Computed values

WC gives Ti$_{8}$V$_{3}$CrIr$_{4}$ (space group Pm$\bar{3}$m) (remark: doubtful: it includes the strain energy of another functional's geometry) an enthalpy of mixing ΔH$_{mix}$ from the Fm$\bar{3}$m end members Ti$_{2}$CrIr and Ti$_{2}$VIr of 2.111 meV per atom.